| formula | case | method | remark | avg. N bond length (N CN = 4, higher-E_vac side) [Å] | average Bader charge of N bonded to 4 cations at the surface with the higher vacuum level [e] | mean bond distance of NH2 bridging 2 cations on the side with the higher vacuum level [Å] | average Bader charge of NH2 bonded to 2 cations on the surface with the higher vacuum level [e] | avg. O bond length (O CN = 2, higher-E_vac side) [Å] | average Bader charge of O bonded to 2 cations at the surface with the higher vacuum level [e] |
|---|---|---|---|---|---|---|---|---|---|
| a free-standing (010) film of 6 cation layers cut from antipolar orthorhombic (Pbca) Hf0.5Zr0.5O2 | indexed on a 10.0 × 5.2 × 5.1 Å cell, Hf and Zr in alternate planes, with 2 × (O replaced by NH) on each face per 51 Å² cell | r2SCAN+rVV10 | not checked against measurements; sensitive to the arrangement of H | 2.18 | -1.72 | 2.25 | -0.60 | 1.98 | -1.24 |